DFT results

MgZnHg4Se4Te2 [Cm, no. 8] was studied in DFT-r2SCAN, where its mean nearest-neighbour (NN) distance of zinc for a coordination number of 4 equals 2.541 Å and its mean nearest-neighbour (NN) distance of mercury for a coordination number of 4 equals 2.741 Å.
Within DFT-r2SCAN, Zn4Se2STe [Pm] is found to have a mean nearest-neighbour (NN) distance of zinc for a coordination number of 4 of 2.478 Å.
Within DFT-HSE06, ordered Zn0.5Cd0.5Se0.25S0.5Te0.25 [Cm, no. 8] is found to have a mean nearest-neighbour (NN) distance of zinc for a coordination number of 4 of 2.497 Å and a mean nearest-neighbour (NN) distance of cadmium for a coordination number of 4 of 2.623 Å.
Within DFT-HSE06, ZnCd3SeS2Te [Cm] is found to have a mean nearest-neighbour (NN) distance of zinc for a coordination number of 4 of 2.505 Å and a mean nearest-neighbour (NN) distance of cadmium for a coordination number of 4 of 2.645 Å.
ordered Zn0.25Hg0.75S0.25Se0.5Te0.25 [Pmm2, no. 25] was studied in DFT-r2SCAN, where its mean nearest-neighbour (NN) distance of zinc for a coordination number of 4 equals 2.452 Å.
Within DFT-r2SCAN, ordered KMg0.5Zn0.5AuSe2 [C222, no. 21] is found to have a mean nearest-neighbour (NN) distance of zinc for a coordination number of 4 of 2.507 Å.
MgHg2Be2ZnS6 [Cm] was studied in DFT-r2SCAN, where its mean nearest-neighbour (NN) distance of zinc for a coordination number of 4 equals 2.328 Å and its mean nearest-neighbour (NN) distance of beryllium for a coordination number of 4 equals 2.154 Å.
Mg2Zn2S2SeTe [Pm] was studied in DFT-r2SCAN, where its mean nearest-neighbour (NN) distance of zinc for a coordination number of 4 equals 2.450 Å and its mean nearest-neighbour (NN) distance of magnesium for a coordination number of 4 equals 2.576 Å.
MgZnCdSe2Te [Cm, no. 8] was studied in DFT-HSE06, where its mean nearest-neighbour (NN) distance of zinc for a coordination number of 4 equals 2.539 Å and its mean nearest-neighbour (NN) distance of cadmium for a coordination number of 4 equals 2.701 Å.
BeZn2O3 [Cmc21] was studied in DFT-r2SCAN, where its mean nearest-neighbour (NN) distance of zinc for a coordination number of 4 equals 1.974 Å.
MgZn3Si4As8 [P1] was studied in DFT-r2SCAN, where its mean nearest-neighbour (NN) distance of zinc for a coordination number of 4 equals 2.470 Å.
MnZnCo2Se4 [P-42m, no. 111] was studied in DFT-r2SCAN, where its mean nearest-neighbour (NN) distance of zinc for a coordination number of 4 equals 2.512 Å.